Simulation summary

compound, space group, theory, remark, enthalpy of formation [eV atom⁻¹]
MgZn5S6, "C222, No. 21", PBEsol+D3, doubtful: it includes the strain energy of another functional's geometry, -1.0
InAg2Sb, "P21/m, No. 11", r²SCAN, -, 0.1
Sc4Pd3Zn, "P4/mmm, No. 123", r²SCAN, -, -0.8
Sr3Ta2O8, "R-3m, No. 166", PBEsol, -, -3.0
MgAl2B6, "P6/mmm, No. 191", SCAN, -, -0.1
Mg2Cd2ZnTe5, "R3m, No. 160", PET-MAD-S 1.6 (machine-learned potential), -, -0.6
AuSn2Bi, P4/mmm, r²SCAN, -, 0.1
Ag2Cu3, "I4/mmm, No. 139", PET-MAD-S 1.6 (machine-learned potential), -, 0.1
Cu3Sn2Sb, P4/mmm, PBEsol, -, 0.2
NbRh7, "Fm-3m, No. 225", MACE-MPA-0 (machine-learned potential), -, -0.2
SnSc6Te10, "R-3m, No. 166", SG4, doubtful: it includes the strain energy of another functional's geometry, -1.0
Ta5Nb3, P4/mmm, PET-OMAD-S (machine-learned potential), -, 0.0